Calculated properties

reaction chd* → cyclo[CH2CHCHCHCHCH]* + H* on Ru(0001) precovered with 9.8 O per nm², 1.02 nm² cell, chd: 1,3-cyclohexadiene; harmonic transition-state theory on r2SCAN+rVV10//rev-vdW-DF2 (remark: the same calculation in rev-vdW-DF2 missed its lab check on clean surfaces' barriers; any barrier to entering the layer is left out); log10 of the reactive sticking coefficient at 300 °C, neglecting site blocking by the layer 0.0
Rh (Fm-3m), free-standing 1.14 nm thick (100) film, 6 atomic layers, 300 K, current along [011]; r²SCAN (remark: not checked against measurements); ballistic-limit G/W 27.2 G₀/nm; Sharvin conductance per unit cross section G_Sh/A 1.84 ×10¹⁵ S/m²; specific ballistic conductance (G/A) divided by its bulk value 0.797; CRTA conductivity divided by the bulk value at identical τ 0.617
amorphous In-Ga-Zn oxide (In:Ga:Zn = 1:2:1), Ga atom (bonded to 4 O; 3.64 Å from the defect) at an O vacancy holding two H (charge 0; as two H on metals; the missing O was bonded to 1 Ga and 3 Zn; nearest metals Zn at 1.7 Å, Zn at 1.9 Å, Zn at 1.9 Å, Ga at 2.4 Å and In at 3.5 Å); r²SCAN (remark: not checked against measurements; a learned potential made the glass; includes a lasting rearrangement of the glass; with the core hole its sign may differ); initial-state Ga 1s core-level shift (CLS) from the mean Ga binding energy in the defect-free film 0.18 eV; Ga 1s BE shift (initial state only, same atom, defective minus pristine) 0.01 eV
amorphous indium-zinc oxide (5:1 In:Zn), O atom (bonded to 3 In; 2.72 Å from the defect) at an O vacancy (charge +2; the missing O was bonded to 3 In and 1 Zn; nearest metals Zn at 2.5 Å, In at 2.6 Å, In at 2.7 Å, In at 2.7 Å and In at 3.0 Å); HSE06 on r2SCAN geometries (remark: such values missed their lab check; a learned potential made the glass); C_Q(¹⁷O) 4.59 MHz
reaction N2* → 2 N* on Al-terminated θ-CuAl2(001); rev-vdW-DF2 (remark: this method missed its lab check; the surface itself rearranges); energy barrier for the surface reaction from the adsorbed initial state 0.69 eV
Al (Fm3̄m), under uniaxial tension along [110], all other stress components relaxed; GGA-PBEsol; tensile Cauchy stress σ at a strain of 13.8% 4.98 GPa; tensile Cauchy stress σ at a strain of 15% 4.98 GPa; tensile Cauchy stress σ at a strain of 16.2% 4.91 GPa; tensile Cauchy stress σ at a strain of 17.5% 4.74 GPa
amorphous phase of In-Ga-Zn-O with 3:1:2 cation stoichiometry, O atom (neighbours Ga at 1.83 Å (which has 5 O), In at 2.08 Å (5 O), In at 2.11 Å (6 O)), defect-free, melt-quenched sample 2, broadened by 1 eV, energy scale aligned to the experimental peak of ZnO; r2SCAN with a full core hole (remark: such values missed their lab check; a learned potential made the glass); photon energy at which the O K-edge absorption cross section first reaches 0.25 Mb 532.25 eV; spectral centroid E_c of the oxygen K-edge absorption in the range 528 to 548 eV 538.96 eV; energy of the 1st of 4 peaks in the oxygen K-edge X-ray absorption spectrum 534.1 eV; energy position of oxygen K-edge XANES peak 2 of 4 536.3 eV; hν at O K-edge XAS peak 3 of 4 540.7 eV; energy of the 4th of 4 peaks in the oxygen K-edge X-ray absorption spectrum 545.0 eV
the aqueous oxidation of the Si-H bond of SiH(SiH3)2-H (a cluster model of silicon) by Br2, 3 further explicit waters, etchant at 1 mol/L, one-step oxidation; ωB97M-V/C-PCM//B3LYP-D4 (remark: this method missed its lab check); ΔG(separated reactants → reactant complex) at 25 °C 33.4 kJ/mol; ΔG of the product complex vs. separated reactants (25 °C) -209.0 kJ/mol
EtOH adsorbed on α-cristobalite SiO2(101) with 4.9 Si-CH3 per nm², molecular adsorption, coverage 0.61 nm⁻²; RPA@PBEsol//r2SCAN+rVV10 (remark: not checked against measurements); binding energy to the surface (negative if bound) -0.29 eV
amorphous gallium-zinc oxide (5:1 Ga:Zn), metal atom (of those within 4 Å) whose 1s level changes most at interstitial H (charge +1); r²SCAN (remark: such values missed their lab check; a learned potential made the glass; some sites include a lasting rearrangement of the glass); zinc-67 quadrupolar coupling magnitude C_Q averaged across 4 sites where the atom is zinc 30.4 MHz; unsigned ⁶⁷Zn QCC (C_Q), min. over 4 Zn sites 13.7 MHz; highest absolute value of C_Q(⁶⁷Zn) across 4 Zn-occupied sites 45.7 MHz; spread (1 s.d.) in the absolute value of the nuclear quadrupole coupling constant C_Q of ⁶⁷Zn among 4 sites where the atom is zinc 16.5 MHz; magnitude of the ⁷¹Ga quadrupole coupling constant C_Q, averaged over 4 sites where the metal is Ga 16.0 MHz; absolute ⁷¹Ga C_Q (lowest of 4 sites where that metal is Ga) 10.0 MHz
β-Si₃N₄ (P6₃/m), complex of a substitutional Mg impurity at the Si site and a substitutional P impurity at the Si site (Mg_Si–P_Si), charge -1, C1 symmetry, local vibrational mode: the 2nd highest of 4 found about its light atoms, mostly of atoms other than the defect's P; PBEsol at r2SCAN's lattice (remark: further local modes may be missing); ω_harm 1182 cm-1
trisilylamine adsorbed on bare Si0.5Ge0.5(100), with buckled dimers (p(2×2)), molecular adsorption, coverage 0.82 nm⁻²; r2SCAN+rVV10 (remark: one random arrangement of the alloy; at best metastable, as a reacted form is lower in r2SCAN+rVV10); E_def(surface) 0.35 eV; molecular deformation energy on adsorption 0.66 eV; adsorbate-surface interaction energy relative to the deformed fragments -2.04 eV; ΔE_c,nl on adsorption (nonlocal dispersion term) -0.48 eV
Si–O scission (cluster: Si(CH₃)₃-OSiH₃, model for: low-k OSG, etchant: NH₃, solvent: water), associative pathway, 3 additional explicit waters, etchant concentration 1 mol/L; r2SCAN-D4/SMD//B3LYP-D4 (remark: this method missed its lab check; in ωB97M-V/SMD it lies below a neighboring minimum, so is no barrier from that side); free energy of the Si–N bond-forming transition state TS1 relative to the isolated reactants at 25 °C 75.2 kJ/mol
amorphous indium-zinc oxide (2:1 In:Zn), O atom (bonded to 2 In and 2 Zn; 2.71 Å from the defect) at interstitial H (charge -1; as H on metal; nearest metals Zn at 1.6 Å, Zn at 1.7 Å, In at 3.0 Å, Zn at 3.3 Å and In at 3.4 Å); HSE06 on r2SCAN geometries (remark: such values missed their lab check; a learned potential made the glass; usually not the lowest form at this charge); C_Q(¹⁷O) 1.20 MHz
LuAu₃ (Pmmn), geometry optimized at the r²SCAN level, axis convention a < c < b; GGA-PBEsol; v_F (Fermi-surface average) 8.12 ×10⁵ m/s
gamma-InSe, Cu interstitial (Cuᵢ); HSE (remark: a lower state may be missing; this method missed its lab check); upper limit of the stable charge-state range 1 e; lowest value of q among the stable charge states 0.00 e
pristine AlN (101̄0) facet, surface N atom (bonded to H and 3 Al; level with the adsorbate-free surface's top heavy atom) beside reacted H2 (split into H (on N) and H (on Al)), surface concentration Γ = 1.08 nm⁻²; r2SCAN+rVV10 (remark: other products may be lower); nitrogen–hydrogen bond length 1.02 Å; smallest bond length d(N–Al) 1.85 Å; max. N-Al bond distance 1.93 Å
antimony-doped wurtzite GaN (33.3% of cation sites), zero stress, one Ga₃₂Sb₁₆N₄₈ special quasirandom structure (SQS); GGA-PBEsol (remark: not checked against measurements); ε_⊥(0) relative to c at fixed strain 19.77; static dielectric constant parallel to c at constant strain, ε_∥^S 28.42
Mo(CO)(ads) → Mo(ads) + CO(ads) on Mo(111); optB88-vdW//rev-vdW-DF2 (remark: the same calculation in rev-vdW-DF2 missed its lab check); energy barrier for the surface reaction from the adsorbed initial state 0.13 eV
oxygen-deficient Ga-doped rutile TiO₂ (2 Ti-site Ga and 1 O vacancy in 8 f.u.), (110) film, +2% biaxial misfit strain, most stable of the configurations tested, P1 phase, ideal rutile frame with a ≤ b; GGA-PBEsol (remark: not checked against measurements; for one orientation of the dopants; undoped rutile TiO2 comes out much too soft; includes local shifts around the defects); mean Ti polar displacement along the a axis 0.101 Å; average Ti polar off-centering along b 0.008 Å; mean polar displacement Δ_Ti along c 0.070 Å
oxygen-transfer redox reaction MoCl₄(g) + N₂O(g) → MoOCl₄(g) + N₂(g); ωB97X-D3(BJ); Hirshfeld charge q_Mo in reactant 1 0.61 e; d(N–O) of the reacting bond in the second reactant 1.18 Å; MBO(N–O) for the reacting bond in the second reactant 1.74; N Hirshfeld charge (reaction site, second reactant) 0.22 e
O vacancy with added N near the amorphous Al₂O₃/amorphous InGaZnO₄ interface, in the amorphous InGaZnO₄, 0.2 Å away from interface 1; HSE (remark: one site in one model; a metastable level; the glass itself may hold the carrier; this method missed its lab check); +1/0 CTL referenced to the VBM of amorphous InGaZnO₄ 2.02 eV; 0/-1 CTL referenced to the VBM of amorphous InGaZnO₄ 2.21 eV
layered hexagonal (held flat) AlN with Gd on 4.17% of the cation sites, stress-free, one quasi-random Al46Gd2N48 cell; HSE06 on r2SCAN+rVV10 geometries (remark: not checked against measurements); energy referenced to the wurtzite polymorph 230.6 meV per formula unit
the gas-phase dissociative electron attachment e⁻ + Y(OH)3 → Y(OH)2⁻ + OH; r2SCAN-D4//ωB97X-D3(BJ) (remark: not checked against measurements); thermochemical reaction threshold ΔE(0 K) 4.58 eV
gas-phase reaction Fe(CO)4(PF3) → Fe(CO)4 + PF3; a collision-limit estimate on ωB97M-V//PBE0-D3(BJ) (remark: not checked against measurements; unsure, as CCSD(T) disagrees; a ground state's spin is unsure); log10 k_∞ (s⁻¹), upper bound, 200 °C 4.4; log10 k_∞ (s⁻¹), upper bound, 300 °C 7.1; log10 k_∞ (s⁻¹), upper bound, 400 °C 9.0
bare Co(0001) slab, surface Co atom (bonded to 9 Co, and to Cl of the adsorbate; 0.1 Å above the adsorbate-free surface's top heavy atom; one of 7 alike) beside reacted Si2Cl6 (split into Cl3Si2 (on Co) and 3 × Cl (on Co)), surface concentration Γ = 1.19 nm⁻²; r2SCAN ΔSCF on r2SCAN+rVV10 geometries (remark: its lab check passed, but had no case like this; other products may be lower; about the mean of a spin-split line); ΔBE(Co 2p3/2) vs. the substrate peak -0.20 eV; Co 2p3/2 XPS shift due to initial-state effects, measured from the substrate's own peak -0.09 eV; relaxation contribution to the Co 2p3/2 chemical shift with respect to the substrate peak -0.11 eV
F⁻-assisted hydrolysis of the Si–N bond in the silicon nitride cluster model Si(NH₂)₃-NHSiH₃ in aqueous solution, associative pathway, 3 additional explicit waters, etchant concentration 1 mol/L; r2SCAN-D4/SMD//B3LYP-D4 (remark: this method missed its lab check; in ωB97M-V/SMD it lies below a neighboring minimum, so is no barrier from that side); ΔG‡ for H transfer via TS3 measured from the separated reactants at 25 °C 31.9 kJ/mol; ΔG‡ of TS4 (Si–N bond scission) measured from the separated reactants at 25 °C 35.6 kJ/mol
clean m-HfO₂(1̄11) surface with an adsorbed Mn_4 cluster, most stable configuration found, no reaction with the surface; GGA-PBEsol (remark: the same calculation in r2SCAN+rVV10 missed its lab check; the program warned about an electronic state; its magnetic state differs between methods); average binding energy per atom of the supported cluster, free-atom reference (positive = bound) 2.42 eV; dissociation energy into adsorbed 2-atom and 2-atom clusters 1.78 eV
bare CoSi₂(111) slab whose topmost trilayer is Si–Co–Si, surface Si atom (bonded to 3 Co and 2 Si, and to In of the adsorbate; level with the adsorbate-free surface's top heavy atom; one of 2 alike) beside reacted InCl3 (split into Cl2In (on Co and Si) and Cl (on Co and Si)), surface concentration Γ = 0.91 nm⁻²; RPBE ΔSCF on r2SCAN+rVV10 geometries (remark: its lab check passed, but had no case like this; other products may be lower); E_B(Si 2p3/2) (E_F = 0, calibrated to one experimental line) 98.90 eV; ΔBE(Si 2p3/2) vs. the substrate peak -0.59 eV
Al₃Sc (Pm3̄m), diffusion of interstitial B, highest saddle point along the three-dimensional migration path, B adjacent to 4 Al and 2 Sc; r²SCAN; lower B vibrational frequency ħω normal to the jump path in a rigid host lattice 52 meV; energy ħω of the higher of the two B modes transverse to the diffusion path (frozen lattice) 105 meV
polar orthorhombic (Pca21) ZrO₂ with Mg on 9.38% of the cation sites and compensating vacancies on 4.69% of the O sites, zero stress, one Zr₂₉Mg₃O₆₁ special quasirandom structure (SQS); r2SCAN+rVV10 (remark: not checked against measurements; a more distorted form of the stress-free polar phase is lower); lattice constant a 5.209 Å; b lattice parameter 5.080 Å; unit-cell dimension along the c axis 5.084 Å
Ga dangling bond (backed by three N) with Si in place of the Ga near the interface of Al2SiO5 on GaN(0001), at a depth of 0.8 Å in GaN, measured from interface 1 between its Ga face (0001) and Al₂SiO₅; HISS (remark: one site in one model; a hybrid's energy for a metal is a doubtful reference; not checked against measurements); passivation reaction energy (negative if exothermic) exchanging atoms with Si and α-Ga (Fermi level at mid-gap of GaN) -0.07 eV